Simulation summary

anatase TiO2 (I41/amd) doped with Ge on 6.25% of the Ti sites (1.8×10²¹ cm⁻³), periodic array of neutral dopants, at the undoped r2SCAN lattice, no spin-orbit coupling; LAK on r²SCAN geometries (remark: not checked against measurements); doping-induced shift of the lowest VBM-derived level: -0.064 eV; SW of the lowest VBM sublevel: 33 %; doping shift ΔEv of the second-lowest-energy component of the split VB edge: 0.063 eV; spectral weight of the second-lowest sublevel of the split valence band edge: 65 %
(101) surface of α-cristobalite SiO2 with 4.9 Q³ silanols/nm², band of the O-H stretch of weakly hydrogen-bonded OH bonded to Si (the 3rd highest in wavenumber of 3 such; one mode per cell) at the reacting site after the step Hf-O-H* + TiCl4 → Hf-O-TiCl3* + HCl (earlier: HfCl4 binds at O-H and loses Cl as HCl, then H2O replaces the grafted group's Cl with OH, releasing HCl (three times)), 1.6 nm² cell; r²SCAN+rVV10 (remark: the product may have lower forms); mean length of the bonds involved in the stretch: 0.972 angstrom; longitudinal interatomic force constant (Cartesian IFC) of the bond: 44.6 eV/Å²; H-bond contact distance between H and Cl: 2.35 angstrom
monoclinic (P21/c) HfO2 with Gd on 6.25% of the cation sites and F on 3.12% of the anion sites, stress-free, one quasi-random Hf30Gd2O62F2 cell; DFT (LDA) (remark: not checked against measurements); energy relative to the polar orthorhombic Pca2_1 phase: -38.3 meV per formula unit
an O vacancy with added 2 H near the interface of amorphous SiO2 on β-Ga2O3(-201), 1.0 Å into the β-Ga2O3 from interface 1; DFT-HSE06 (remark: one site in one model; a metastable level; this method missed its lab check); (+1/0) defect level above EV of β-Ga2O3: 3.40 eV
near-interface H_i at the GaN(1-100)/Si3N4 interface, 3.4 Å into the amorphous Si3N4 from interface 2, bonded to 1 N at charge +1, bonded to 1 Si at charge -1; TASK (remark: one site in one model; the H stays a proton, with its electrons on the stack's own atoms; not converged with the cell's size; the same calculation in HSE06 missed its lab check); effective correlation energy U_eff at charge state 0: -2.12 eV
gallium zinc oxide (amorphous, 2 Ga per 1 Zn), Ga atom (bonded to 5 O; 3.78 Å from the defect) at an O vacancy with one H 3.5 Å away (charge -1; as H on metal; the missing O was bonded to 2 Ga and 1 Zn; the metals nearest to the vacant site are Ga at 1.3 Å, Ga at 1.8 Å, Zn at 2.1 Å, Ga at 3.2 Å and Ga at 3.5 Å); DFT-r2SCAN (remark: not checked against measurements; a learned potential made the glass; metals trap two of the electrons; without the cell's charged background, about 0.2 eV higher per unit of positive charge; with the core hole its sign may differ); initial-state contribution to the Ga 1s binding energy shift from the average over Ga atoms in the defect-free film: 0.07 eV; initial-state contribution to the Ga 1s binding energy shift, referenced to the same atom with no defect present: -0.10 eV
monoclinic HfO2 (P21/c), vacancy of O next to a vacancy of O, on the O site with 4 Hf neighbours at a mean 2.20 Å and the O site with 4 Hf neighbours at a mean 2.20 Å, net spin 0 μB at charge -2 and 1 μB at charge -3; DFT-HSE06 (remark: the spin is unsure; such energies were too low in their lab check); E_opt (vertical), electron photoionization to the conduction band from charge -3: 0.64 eV
amorphous Ga-Zn oxide (Ga:Zn = 5:1), O atom (bonded to 3 Ga; 3.14 Å from the defect) at an O vacancy (charge 0; the missing O was bonded to 1 Ga and 2 Zn; nearest metals Ga at 1.5 Å, Zn at 1.6 Å, Zn at 2.5 Å, Ga at 3.2 Å and Ga at 3.5 Å); LAK on r²SCAN geometries (remark: such values missed their lab check; a learned potential made the glass); C_Q(¹⁷O): 5.57 MHz
α-AlF3(01-12), six-coordinated site, reaction AlH* + F* + H2(g) → AlH2* + HF(g) at a top Al atom (originally bonded to 6 F), 1.92 nm² cell; HSE06-D3(BJ)//r²SCAN+rVV10 (remark: not checked against measurements); reaction energy of ligand uptake: 2.08 eV
hydroxylated α-Al2O3(0001), with 5.1 terminal OH and 5.1 bridging OH per nm², C atom (bonded to O and 2 C; one of 2 alike) of intact adsorbed acetylacetone (enol), coverage 0.73 per nm²; r²SCAN on r²SCAN+rVV10 geometries (remark: a bond of the surface opens); ground-state q_Bader(C): 0.59 e
Nb substituting for one Ta atom at a depth of 4.2 Å in Si-terminated TaSi2(10-12); BEEF-vdW on rescaled rev-vdW-DF2 geometries (remark: the same calculation in rev-vdW-DF2 missed its lab check on pure metals); Nb-for-Ta substitution energy vs. solid niobium and tantalum: -0.22 eV
bilayer of GaSe-type Ga2SSe (Se-Ga-Ga-S from the bottom) on ZrS2 sliding from AbC AccA to AbC BaaB stacking, sites lettered from the bottom, anions in capitals, strained to a common lattice; optB86b-vdW (remark: not checked against measurements; sensitive to the choice of valence shells); interlayer binding energy (in AbC AccA stacking): 20.86 meV/Å²; sliding barrier height leaving AbC AccA stacking: 21.58 meV per unit cell; sliding barrier per area out of AbC AccA stacking: 1.851 meV Å⁻²; interlayer sliding barrier for sliding away from AbC BaaB stacking: 4.99 meV per unit cell; peak sliding shear stress from AbC AccA stacking: 363 MPa
gaseous SeH(NEt2)⁻, doublet, in loosely held pieces, anion of: (diethylamido)hydridoselenium; ωB97X-D3(BJ); energy of zero-point vibrations: 3.853 eV
amorphous In-Ga oxide (In:Ga = 2:1), O atom (bonded to 3 In and 1 Ga; 2.61 Å from the defect) at an O vacancy holding one H (charge -1; as H on metal; the missing O was bonded to 1 In and 2 Ga; nearest metals Ga at 1.7 Å, Ga at 1.9 Å, In at 1.9 Å, In at 3.2 Å and In at 3.3 Å); DFT-r2SCAN (remark: not checked against measurements; a learned potential made the glass; it may ionize in a larger cell; metals trap two of the electrons, and in HSE06 such forms are almost never as stable as charge +1; without the cell's charged background, about 0.2 eV higher per unit of positive charge; with the core hole its sign may differ); initial-state contribution to the O 1s binding energy shift from the average over O atoms in the defect-free film: -0.05 eV; initial-state contribution to the O 1s binding energy shift, referenced to the same atom with no defect present: -0.06 eV
amorphous phase of In-Ga-Zn-O with 5:1:6 cation stoichiometry, O atom (bonded to 2 In and 2 Zn at 1.97 to 2.22 Å), defect-free, quenched sample 5; DFT-r2SCAN (remark: such values missed their lab check; a learned potential made the glass); C_Q(¹⁷O): 2.99 MHz; electric-field-gradient (EFG) asymmetry η: 0.73
gallium zinc oxide (amorphous, 1 Ga per 5 Zn), O atom (neighbours Ga at 1.87 Å (which has 4 O), Zn at 1.89 Å (3 O), Zn at 1.99 Å (4 O), Zn at 2.37 Å (4 O); 2.66 Å from the defect) at an O vacancy (charge +2; the missing O was bonded to 1 Ga and 2 Zn; nearest metals Zn at 2.2 Å, Zn at 2.3 Å, Ga at 2.7 Å, Ga at 3.1 Å and Zn at 3.3 Å), 1 eV broadening, energy scale calibrated to ZnO's measured peak; r²SCAN with half a core hole (remark: not checked against measurements; a learned potential made the glass; includes a lasting rearrangement of the glass); cross section at the 1st of 3 maxima in the O K-edge NEXAFS spectrum: 1.08 Mb; O K-edge absorption cross section at the 2nd of 3 peaks: 0.98 Mb; peak absorption cross section σ_peak at the oxygen K edge (3rd peak out of 3): 0.61 Mb
As3≡Ga• dangling bond near the HfO2/GaAs(110) interface, 1.0 Å into the GaAs from interface 1, the upper (110) face of GaAs against HfO2, total charge +1, reaction: Ga-H → bare Ga + H in a nearby bond; HISS + transition-state theory with a kT/h prefactor (remark: one path at one site in one model; the bonds that change differ from those named; not checked against measurements); log10 of the ZPE-corrected reverse rate constant in s⁻¹ at 125 °C: 9.7; log10 of the ZPE-corrected reverse rate constant in s⁻¹ at 400 °C: 11.2
tetragonal TiSrO3, Ru replacing Ti (Ru(Ti)), charge -1, spin 1/2, about C4h symmetry, nucleus: O with 1 Ti at 1.89 Å, 1 Ru at 2.00 Å and 3 Sr at 2.68 to 2.85 Å, 2.0 Å from the atom with the most spin, mean of 4 alike; PBEsol on HSE06 geometries (remark: some of the distortion may be the host's own); isotropic part of the ¹⁷O hyperfine tensor: -0.01 MHz; anisotropic ¹⁷O hyperfine coupling constant b (A∥ = a + 2b): -8.16 MHz; electric quadrupole interaction constant eQV_zz/h of O-17: -2.90 MHz; net spin within the atom's Voronoi cell: 0.062 electrons
amorphous phase of In-Ga-Zn-O with 4:1:1 cation stoichiometry, O atom (neighbours Ga at 1.83 Å (which has 4 O), Zn at 2.02 Å (4 O), In at 2.09 Å (5 O); 2.58 Å from the defect) at an O vacancy (charge +2; the missing O was bonded to 2 In, 1 Ga and 1 Zn; nearest metals Zn at 2.2 Å, Ga at 2.3 Å, In at 2.5 Å, In at 2.5 Å and Ga at 3.2 Å), 1 eV broadening, energy scale calibrated to ZnO's measured peak; LAK with a full core hole on r²SCAN geometries (remark: such values missed their lab check; a learned potential made the glass; includes a lasting rearrangement of the glass); O K-edge XANES onset energy at σ = 0.25 Mb: 531.79 eV; O K-edge XAS centroid (528–548 eV): 538.17 eV; X-ray absorption peak energy Ep (O K edge, 1st of 2 peaks): 537.1 eV; O K-edge XAS peak position (peak 2 of 2): 546.3 eV
hydroxylated TiO2(001) (anatase), 4.7 terminal OH nm⁻², etch step *Ti + *OH + HCl(g) → *Ti-Cl + H2O(g) (HCl turning OH into H2O), 1.28 nm² cell; r²SCAN+rVV10 (remark: not checked against measurements; a better way to the gas may need less); energy to desorb the gaseous product: 1.64 eV
TiN (Fm-3m), Sn diffusion via vacancies, on N's site, paired with a vacancy of N; DFT-r2SCAN (remark: not checked against measurements; activation energies built on it missed their lab check); Em (3D): 3.17 eV; maximum saddle-point energy of the dopant-moving jumps, with the lowest dopant–vacancy pair as zero: 1.77 eV
the reaction 5 Ti(N(CH3)2)2Cl2(g) + 22 SiHCl3(g) → Ti5Si3(s) + 19 SiCl4(g) + 10 CH3NCH2(g) + 16 H2(g); r²SCAN+rVV10//rev-vdW-DF2 (remark: this method missed its lab check, putting depositions too far uphill); electronic energy of reaction: 18.81 eV; ΔG at 200 °C with each gas at 1 bar: 7.59 eV; ΔG at 300 °C with each gas at 1 bar: 5.72 eV; ΔG at 400 °C with each gas at 1 bar: 3.82 eV
gas-phase dissociative electron attachment e⁻ + InCpMe2 → InCpMe⁻ (rearranged) + CH3; CCSD(T)//ωB97X-D3(BJ) (remark: not checked against measurements); thermodynamic energy threshold E_thr at 0 K: 0.65 eV
m-HfO2(001)/a-SiO2 heterostructure, O atom (bonded to 2 Si at 1.60 to 1.61 Å with an angle of 145°; 7.5 Å from the defect's centre; 4.9 Å into the amorphous SiO2 from the other interface) at interstitial H (charge +1; 1.3 Å into the amorphous SiO2 from the interface) in a stack; HSE06 ΔSCF (remark: atoms' shifts narrowly missed their lab check; one small model of the interface; includes this model's interface dipole); ΔBE of O 1s (reference: mean line inside monoclinic HfO2, defect absent): 1.93 eV
ZrC (Fm-3m), Ni replacing Zr (Ni(Zr)); optB86b-vdW on r²SCAN geometries (remark: not checked against measurements); solution energy of Ni relative to bulk Ni and bulk Zr: 5.98 eV
ScF3 (100) facet at its site of sixfold coordination, reaction Sc(OCH3)* + F* + Si(CH3)3(OCH3)(g) → Sc(OCH3)2* + SiF(CH3)3(g) at a top Sc atom (originally bonded to 6 F), 1.62 nm² cell; ωB97M-V//r²SCAN+rVV10 (remark: not checked against measurements); reaction energy of ligand uptake: 0.00 eV
amorphous In-Ga-Zn oxide (In:Ga:Zn = 3:1:1), O atom (neighbours Ga at 1.96 Å (which has 3 O), In at 2.15 Å (4 O), In at 2.23 Å (5 O), In at 2.35 Å (6 O); 2.56 Å from the defect) at an O vacancy with one H 2.4 Å away (charge 0; as H on metal; the missing O was bonded to 3 In and 1 Ga; the metals nearest to the vacant site are Ga at 1.6 Å, In at 2.3 Å, In at 2.5 Å, In at 3.6 Å and Ga at 3.8 Å); DFT-r2SCAN (remark: not checked against measurements; a learned potential made the glass; it may ionize in a larger cell; this form is never the stable one in HSE06); isotropic ¹⁷O hyperfine constant a_iso: -122 MHz; smallest-magnitude principal value of the ¹⁷O hyperfine tensor: -111 MHz; principal ¹⁷O HFCC (middle in magnitude): -111 MHz; largest-magnitude principal value of the ¹⁷O hyperfine tensor: -145 MHz
HCN on Al/Ru-terminated RuAl(110); optB88-vdW//rev-vdW-DF2 (remark: the same calculation in rev-vdW-DF2 missed its lab check on binding energies); harmonic Gibbs free energy of adsorption at 10 Pa and 200 °C: -0.89 eV; harmonic Gibbs free energy of adsorption at 10 Pa and 300 °C: -0.63 eV; harmonic Gibbs free energy of adsorption at 10 Pa and 400 °C: -0.38 eV
H-terminated Ge(100)-(2×1) (one H per dimer atom), etch step (*Ge)2(*GeH)Ge• + SF4(g) → (*Ge)2(*GeH)GeF + SF3(g) (the dangling bond taking F from SF4), 1.28 nm² cell; transition-state theory on r²SCAN+rVV10 (remark: this method missed its lab check on barriers; semilocal DFT tends to lower or remove radicals' barriers); log10 of the elementary-step rate per free surface site in s⁻¹ from the gas at p = 1 Torr and T = 25 °C: 1.8; log10 of the elementary-step rate per free surface site in s⁻¹ from the gas at p = 1 Torr and T = 250 °C: 1.8; log10 of the elementary-step rate per free surface site in s⁻¹ from the gas at p = 1 Torr and T = 600 °C: 2.1; base-10 logarithm of the first-order rate constant in s⁻¹ for reaction of the adsorbed reactant at 25 °C: 4.9; base-10 logarithm of the first-order rate constant in s⁻¹ for reaction of the adsorbed reactant at 250 °C: 8.3; base-10 logarithm of the first-order rate constant in s⁻¹ for reaction of the adsorbed reactant at 600 °C: 10.2
a single Hf adatom on Ru(10-10); transition-state theory on RPBE with PBEsol's prefactor (remark: the same calculation in r2SCAN+rVV10 missed its lab check on barriers; the program warned about an electronic state; the slab's magnetism may be an artefact); surface-diffusion hop rate per path, second-lowest-barrier direction, 25 °C: 3.4e-08 s⁻¹; surface-diffusion hop rate per path, second-lowest-barrier direction, 100 °C: 0.00029 s⁻¹; surface-diffusion hop rate per path, second-lowest-barrier direction, 250 °C: 8.5 s⁻¹; surface-diffusion hop rate per path, second-lowest-barrier direction, 400 °C: 2500 s⁻¹
BAs (F-43m), C on B's site at the coherent twin boundary on (111), a rotation twin, charge +1; HSE06 on r²SCAN geometries (VASP) (remark: not checked against measurements; uncertain by about 0.005 eV from the potential step across the fault); dopant segregation energy at the site closest to the fault plane, taken from the side of the polar fault with the lower dopant energy, negative values meaning segregation is favored: 0.013 eV
t-Hf0.5Zr0.5O2:Zn (P42/nmc) with 3.12% Zn on the cation sublattice and 1.56% charge-compensating V_O on the O sublattice, clamped to the polar phase's (111) plane at +2% biaxial strain, in its own lowest orientation, one quasi-random Zr16Hf15ZnO63 cell; DFT-PBEsol (remark: the same calculation in r2SCAN+rVV10 missed its lab check; the tetragonal cell is distorted, and is tetragonal only on average); orientationally averaged static dielectric constant, clamped cell: 34.1; out-of-plane static permittivity at fixed strain, fourfold axis about 55° from the film normal: 28.3; smallest principal static relative permittivity, strain-clamped: 21.0; intermediate principal component of the static permittivity tensor (clamped): 34.2; largest eigenvalue of the static dielectric tensor at fixed strain: 47.1